formula; space group; method; remark; mixing energy relative to Ni3Pd and Au3Pd in the I4/mmm structure [meV atom⁻¹]
Ni3Au3Pd2; C222; vdW-DF-cx; doubtful: it includes the strain energy of another functional's geometry; 105.7